r²SCAN+rVV10 predicts that a regular Zn-O bond near the interface of amorphous Al2O3 on amorphous InGaZn4O7 (0.1 Å into the amorphous InGaZn4O7 from interface 2, total charge 0, reaction: Zn-O + H2O → Zn-OH + H-O) (remark: one path at one site in one model; the bonds that change differ from those named; an end point may not be fully relaxed; more than one step, with one saddle converged; the path dips below its end; not checked against measurements) has a reverse barrier of 0.82 eV.
HSE06 on r²SCAN geometries predicts that an O atom (bonded to 1 Ga and 2 Zn; 3.83 Å from the defect) at interstitial H (charge -1; as a hydroxyl; nearest metals Zn at 2.4 Å, Zn at 2.4 Å, Ga at 2.7 Å, In at 3.0 Å and Zn at 3.4 Å) in underdense amorphous InGaZnO4 of density 5.24 g/cm³ (remark: such values missed their lab check; a learned potential made the glass; metals trap two of the electrons, and in HSE06 such forms are almost never as stable as charge +1; includes a lasting rearrangement of the glass) has a C_Q (e²qQ/h) of ¹⁷O of 5.03 MHz.
r²SCAN predicts that the (F_i–Cl_O) defect complex in baddeleyite (zirconia) (charge 0, on the O site with 3 Zr at 2.05 to 2.16 Å) has a QTAIM charge of a single O atom 3.0 Å away from the defect centre of -1.30 e, a q_Bader(O) for one atom 3.1 Å from the defect center (lower of 2 distinct values at this distance) of -1.35 e, an O QTAIM charge (single atom, 3.1 Å from the defect centre, higher-valued of 2 site types there) of -1.26 e, a QTAIM charge of a single O atom 3.3 Å away from the defect centre of -1.29 e, a QTAIM charge of a single Zr atom 3.6 Å away from the defect centre of 2.68 e and a QTAIM charge of a single Zr atom 3.7 Å away from the defect centre of 2.65 e.
rev-vdW-DF2 predicts that one Pb atom on free-standing monolayer 1H-TaS2 with two S vacancies, one in each face and as close as they can be (at the transition state for passing through) has a distance from the sheet's mid-plane of 0.05 Å, a net Bader charge of Pb of 0.04 e, a Hirshfeld magnetic moment of Pb of 0.00 μ_B, a spin moment of the whole cell (N↑ − N↓) of 0 μ_B, a closest Pb–Ta distance of 2.76 Å and a structural deformation energy of the sheet of 2.72 eV.
optB88-vdW//r²SCAN+rVV10 predicts that the reaction Ru(C5H5)* + H2 → RuH(C5H5)* + H* (with that H on an atom that held the fragment) on TiN(111), with a full layer of O in the places of the next N, and H on one O in three, carrying the product of O-H* + RuCp2 → O-Ru(C5H5)* + CpH (0.93 nm² cell) (remark: not checked against measurements) has a barrier height measured from the adsorbed state of 0.75 eV, a saddle-point energy relative to the isolated reactants of 0.61 eV and a reaction energy before product desorption, relative to the separated reactants of 0.53 eV.
r²SCAN+rVV10 gives initially bare Mo(110), after adsorbing 4.8 N per nm² (0.84 nm² cell) (remark: from a provisional projection) a back-bond strength as mean ICOHP before modification, Mo–Mo bonds that stay intact at surface Mo bonding to 1 added N of -2.27 eV and a bond-averaged ICOHP for intact back bonds from surface Mo with 1 added N to neighboring Mo, after modification of -2.02 eV.
r²SCAN+rVV10 predicts that the etch step (*O)2SiF2 + COF2(g) → (*O)SiF3 + *OCOF (COF2 breaking the Si-O back bond; once the site has reacted with 1 HF) on (101)-oriented SiO2 in the alpha-cristobalite phase with 4.9 surface F atoms per nm² (1.63 nm² cell) has a ΔE_ZPE, adsorbed reactant to TS of -0.01 eV, a ZPE correction to the transition-state energy relative to the separated reactants of 0.01 eV, a zero-point energy correction to the adsorption energy prior to reaction of 0.02 eV and a ZPE correction to the reaction energy (separated reactants → product) of 0.05 eV.
RPBE//rev-vdW-DF2 gives cyclo[C(CHCH)CHCHCHCH]* → cyclo[C(CHC)CHCHCHCH]* + H* on Ru(10-11) (remark: not checked against measurements) a ΔrE for separately adsorbed species of -0.38 eV.